Computed values

We ran HSE06 on r²SCAN geometries on a Ga atom (bonded to 3 O and 1 H; to 4 O without the defect; 1.76 Å from the defect) at an O vacancy holding one H (charge +1; as H on metal; the missing O was bonded to 1 In and 2 Ga; nearest metals Ga at 1.9 Å, Ga at 1.9 Å, In at 2.4 Å, In at 3.4 Å and Ga at 3.5 Å) in amorphous In-Ga oxide (In:Ga = 1:1) (remark: such values missed their lab check; a learned potential made the glass) and found that its gallium-71 quadrupolar coupling C_Q is 31.0 MHz.